| formula | space group | system | method | result |
|---|---|---|---|---|
| Hf5NiSb3 | P63/mcm | - | DFT-r2SCAN | total magnetic moment per atom 0.0 μB per atom |
| MnAuHg | I4mm | double counting: fixed, kelvin: 600 | r²SCAN+DMFT at 600 K with a fixed double counting | smaller of the magnetic-ion shares of the valence and conduction band edge states in DMFT, taken as 0 when no gap exists or a wide band sets it 0.00 % |